According to DD-RSH-CAM, Cd<sub>Al</sub> in GaAlSb<sub>2</sub> in P-4m2 (an ordered alloy) has a shortest Cd–Sb bond length, q = 0 of 2.76 Å, a Cd off-site displacement, q = 0 of 0.01 Å, a shortest Cd–Sb bond length, q = -1 of 2.77 Å and a Cd off-site displacement, q = -1 of 0.01 Å.